{"compound": "V_O plus 2 N replacing 2 neighboring O, near the a-Al₂O₃/a-SiO₂ heterointerface", "system": "0.6 angstroms inside the Al₂O₃ (amorphous) from interface 1", "method": "DFT (r2SCAN)", "remark": "one site in one model; includes a wider rearrangement of the stack; the same calculation in HSE06 missed its lab check", "transition level above valence band of amorphous Al2O3 (0/-1) [eV]": 3.30}